Computed values

Task: estimate the PW91 result for neutral v_Te in CdTe (cadmium telluride) (32-atom cell, Cd-rich) (remark: doubtful: it includes the strain energy of another functional's geometry).
Answer: E_f 0.8 eV